crystal, system, method, remark, ¹⁷O NMR quadrupolar coupling parameter C_Q [MHz], asymmetry η_Q of the quadrupole coupling tensor
a-InGaZnO4 at a low density of 5.53 g/cm³, "O atom (neighbours Ga at 1.81 Å (which has 4 O), Zn at 1.99 Å (4 O), In at 2.06 Å (4 O); 1.8 Å from the defect) at an O vacancy (charge +2; the missing O was bonded to 3 In and 1 Ga; nearest metals Ga at 2.1 Å, In at 2.4 Å, In at 2.4 Å, In at 2.6 Å and In at 3.1 Å)", DFT (r2SCAN), such values missed their lab check; a learned potential made the glass, 5.28, 0.55